Computed values

| Crystal | Space group | System | Method | Hf Bader charge (one atom, 3.5 Å from the defect center) [e] | Hf Bader charge (one atom, 3.6 Å from the defect center) [e] | O Bader charge (one atom, 3.6 Å from the defect center) [e] | Hf Bader charge (one atom, 3.9 Å from the defect center) [e] |
|---|---|---|---|---|---|---|---|
| monoclinic hafnia | P2$_1$/c, No. 14 | $\mathrm{In_{Hf}}$ center, net charge -1 e | DFT-r2SCAN | 2.65 | 2.65 | -1.30 | 2.63 |